Simulation summary

AuCsICl [Cm, No. 8] by SevenNet-0 (machine-learned potential) (remark: doubtful: it relaxed to a cell whose proportions differ from the given one's by over 8%; without LO-TO splitting) => highest optical phonon frequency at Γ 301 cm^-1
Ca2SrTe2Se [C2/m, No. 12] by hybrid DFT (HSE06) => computed Eg 2.4 eV
Ga5N2PSbAs [Cm, No. 8] by HLE17 => electronic DOS in a window of about ±0.2 eV centered on the Fermi energy 0.122 states/eV per atom
AgMg2GaTe4 (silver magnesium gallium telluride) [I-42m, No. 121] by DFT (r2SCAN) => E_form -0.7 eV/atom